Computed values

crystal	functional	vibrational free energy at 50 K [meV per atom]	vibrational free energy at 100 K [meV per atom]	vibrational free energy at 200 K [meV per atom]	vibrational free energy at 298 K [meV per atom]	vibrational free energy at 600 K [meV per atom]	vibrational free energy at 1000 K [meV per atom]
beta-GaO(OH)	r2SCAN meta-GGA	134	133	128	118	59	-66